Simulation summary

Q: What does HISS give for the (11-20) surface plane of MgCdZn₂Te₄ [P3m1, No. 156] (8.8 Å thick)?
A: The E_vac − E_VBM is 6.32 eV.

Task: estimate the HSE06+D3(BJ) result for an atomically thin sheet of GeBiTe₃ [P-31m, No. 162] (2-layer).
Answer: E_vac − E_VBM 5.40 eV

Q: What does SOGGA give for the (010) surface plane of wolframite-type gallium orthotantalate (5.6 Å thick) (remark: doubtful: the cells may differ in a second way, such as a distortion that only some of them made, so their differences needn't come from the stated change)?
A: The E_vac − E_VBM is 7.32 eV.

Q: What does rVV10 give for an atomically thin sheet of titanium disulphide (TiS₂) [P6₃mc, No. 186] (3-layer) (remark: doubtful)?
A: The E_vac − E_VBM is 5.97 eV.

Task: estimate the v2-sregTM result for the (001) surface plane of LiAlSi₂O₆ [C2/c, No. 15] (9.8 Å thick).
Answer: E_vac − E_VBM 6.36 eV

Q: What does r²SCAN give for the (010) surface of Si3Ge2Sn [Cm] (6.0 Å film, hydrogen-capped)?
A: The E_vac − E_VBM is 4.83 eV.

Q: What does PBEsol give for the (010) surface plane of CaBiO₂Cl [P2₁/m, No. 11] (8.2 Å thick)?
A: The E_vac − E_VBM is 5.82 eV.

Q: What does LDA give for the (010) surface plane of CuCd₂GaS₄ [Cm, No. 8] (7.8 Å thick)?
A: The E_vac − E_VBM is 5.36 eV.

Task: estimate the HSE06 result for the (11-20) surface plane of KBaBi [P6₃/mmc, No. 194] (12.1 Å thick).
Answer: E_vac − E_VBM 2.70 eV

Q: What does HISS give for the (100) surface plane of B₃N₂P [I-4m2, No. 119] (6.9 Å thick)?
A: The E_vac − E_VBM is 5.40 eV.

Q: What does HISS+SOC give for the (11-20) surface plane of Ga₅N₂P₂Sb [R3m, No. 160] (7.3 Å thick) (remark: doubtful: this k-mesh is coarse for a metal)?
A: The E_vac − E_VBM is 4.90 eV.

Task: estimate the HSE06 result for the (11-20) surface plane of Mg₂Cd₃SeTe₄ [R3m, No. 160] (4.5 Å thick).
Answer: E_vac − E_VBM 6.19 eV

Q: What does HSE06 give for the (001) surface plane of KAlS₂ [C2/c, No. 15] (7.6 Å thick)?
A: The E_vac − E_VBM is 6.22 eV.

Q: What does r²SCAN+rVV10 give for an atomically thin sheet of W₂Mo₃S₅Se₅ [Cm, No. 8] (2-layer) (remark: doubtful)?
A: The E_vac − E_VBM is 5.57 eV.

Q: What does r²SCAN+D3(BJ) give for an atomically thin sheet of Sb₆S₂Se₂Te₅ [C2/m, No. 12] (2-layer)?
A: The E_vac − E_VBM is 5.08 eV.

Q: What does PBEsol give for the (11-20) surface plane of In₂Ga₂AsSb₃ [P3m1, No. 156] (4.4 Å thick)?
A: The E_vac − E_VBM is 5.15 eV.